Computed values

| formula | symmetry | functional | result |
|---|---|---|---|
| Ba$_{12}$MgAg$_{6}$ intermetallic | Im$\bar{3}$ | DFT-r2SCAN | NN Ag–Ag separation 2.85 Å; Ba–Ag nearest-neighbor distance 3.33 Å; Ba–Mg nearest-neighbor distance 4.23 Å |
| MgPd5Si | P4/mmm | DFT-r2SCAN | Pd–Si nearest-neighbor distance 2.43 Å; Mg–Pd nearest-neighbor distance 2.80 Å |
| rubidium potassium beryllium chloride (RbKBe$_{2}$Cl$_{6}$) | C2/c | r²SCAN+rVV10 | Be–Cl nearest-neighbor distance 1.92 Å; K–Cl nearest-neighbor distance 3.04 Å; Rb–Cl nearest-neighbor distance 3.28 Å |
| C$_{5}$H$_{6}$Cl$_{3}$GeN | P2$_{1}$/c | r²SCAN+rVV10 | N–H nearest-neighbor distance 1.02 Å; H–C nearest-neighbor distance 1.08 Å; Ge–Cl nearest-neighbor distance 2.32 Å |